Simulation summary

## CuVSSe (space group Pmm2), +1% biaxial strain in the (001) plane, other dimensions held
AM05 results
theoretical band gap: 0.00 eV

## Li4CaN2 (space group I41/amd)
MACE-MPA-0 (machine-learned potential) results
bulk modulus: 61 GPa

## Sr2TiSnO6 (space group I4/m)
PBE results
remark: doubtful: it includes the strain energy of another functional's geometry
formation energy: -2.70 eV/atom

## BN (space group P-6m2), +1% biaxial strain in the (0001) plane
r²SCAN+rVV10 results
lowest optical phonon at the zone centre (negative if imaginary): 56.52 cm⁻¹

## TiCoGe (space group P-62m), +1.2% biaxial strain in the (11-20) plane
PET-OMat-S (machine-learned potential) results
energy relative to the unstrained cell: 3.175 meV/atom
mean in-plane stress, positive in tension: 2.994 GPa

## PtCuAl (space group P3m1), at 9 GPa
MACE-MPA-0 (machine-learned potential) results
lowest optical phonon at the zone centre (negative if imaginary): 94.89 cm⁻¹

## sinoite (Si2N2O)
PBEsol results
hole mass (harmonic mean over directions): 2.258 m_e

## ScGa2PO7 (space group Cm), +1.5% uniaxial strain along [010]
HSE06 results
theoretical smallest direct gap: 6.142 eV

## CoTiO2Br2, 2D sheet, +2% uniaxial strain in its plane, at right angles to a shortest lattice vector
SevenNet-l3i5 (machine-learned potential) results
energy relative to the unstrained cell: 3.051 meV/atom
uniaxial stress, positive in tension: 2.185 N/m

## PbSb2O6-type SrSb2O6 (space group P-31m)
PBE0@PBE results
theoretical smallest direct gap: 5.411 eV

## PtNi5 (space group Cmmm), -2% uniaxial strain along [001]
PBE results
theoretical band gap: 0.00 eV

## Hg4SSe3 (space group P3m1)
AM05 results
bulk modulus: 53 GPa